First-principles data

Calculations on the model's 30 Al atoms bonded to four O in the amorphous Al2O3 in a stack of amorphous Al2O3 between W(110) electrodes with 6.2 more O per nm² with PBEsol on r2SCAN geometries (remark: atoms' shifts narrowly missed their lab check; one small model of the interface; the stack has a lower, rebuilt form; the shift's zero is unsure by a few tenths of an eV; the frozen core made Al's shifts 12% off in test molecules) yield a mean initial-state Al 2p binding-energy shift (relative to the mean line 3 to 5.5 Å from the metal in the amorphous Al2O3) of -0.14 eV, a lowest initial-state Al 2p binding-energy shift (relative to the mean line 3 to 5.5 Å from the metal in the amorphous Al2O3) of -0.95 eV and a highest initial-state Al 2p binding-energy shift (relative to the mean line 3 to 5.5 Å from the metal in the amorphous Al2O3) of 0.55 eV.
With PBEsol on HSE06 geometries, we obtain for the model's 15 Al atoms bonded to four O in the amorphous Al2O3 in a stack of Al2O3 on Al0.25Ga0.75N(0001) (remark: atoms' shifts narrowly missed their lab check; one small model of the interface; the glass has partly ordered; the frozen core made Al's shifts 12% off in test molecules; includes this model's interface dipole) a mean initial-state Al 2p binding-energy shift (relative to the mean line inside the Al0.25Ga0.75N) of 0.35 eV, a lowest initial-state Al 2p binding-energy shift (relative to the mean line inside the Al0.25Ga0.75N) of -0.18 eV and a highest initial-state Al 2p binding-energy shift (relative to the mean line inside the Al0.25Ga0.75N) of 0.81 eV.